Computed values

Al3MoRu4 [P4/mmm, No. 123] by r2SCAN -> bulk modulus B0 245 GPa
NiPd2Sn4 [R-3m, No. 166] by r2SCAN -> unscreened Drude ħω_p 6.36 eV, lowest principal unscreened plasma frequency 4.61 eV, lowest plasmon energy ħω_pl 14.21 eV, −ε1/ε2 at 633 nm 0.20, solar-weighted absorptance of an optically thick sample 33 %, visible light transmittance of a 10 nm film 19 %